DFT results

Compound  System  Method  Length of the Zr–F bond [angstrom]  Length of the shortest Zr–OH₂ bond [angstrom]  Greatest zirconium–oxygen bond length to an aqua ligand [angstrom]
aqueous-phase [ZrF₂(H₂O)₆]2+  dodecahedral ligand environment, total spin 0  B3LYP-D4/C-PCM with no outer waters  1.966  2.266  2.339